DFT results

crystal, method, remark, result
SrSe(100) [Fm-3m] deposited on RbCaF3(100) [Pm-3m], r²SCAN+rVV10, -, work of separation per unit area 0.774 J/m²; shortest nearest-neighbour distance across the interface 2.61 angstrom; interfacial dipole 1.31 eV
PdS2(001) [Pbca] deposited on MoSe2(0001) [P63/mmc], r²SCAN+rVV10, -, work of separation per unit area 0.368 J/m²; shortest nearest-neighbour distance across the interface 3.36 angstrom; interfacial dipole -0.0178 eV
Au(100) [Fm-3m] deposited on Cu2ZnGeTe4(001) [I-4], r²SCAN+rVV10, this method failed a lab check: work of separation, work of separation per unit area 1.33 J/m²
SrSe(100) [Fm-3m] deposited on RbH(100) [Fm-3m], r²SCAN+rVV10, -, work of separation per unit area 0.246 J/m²; shortest nearest-neighbour distance across the interface 2.69 angstrom; interfacial dipole 1.08 eV